Task: estimate the HISS result for interstitial H in non-crystalline In-Ti oxide of metal ratio In:Ti = 5:1 (155-atom sample no. 2, Fermi level at the conduction band minimum, against ½H2) (remark: a learned potential made the glass; not checked against measurements).
Answer: formation energy of the most favorable site in the +1 charge state -1.10 eV, E_form at the most stable site (q = -1, hydride only for q = -1) 0.25 eV and lowest formation energy over all sites for a hydroxyl next to two trapped electrons at charge -1 -0.80 eV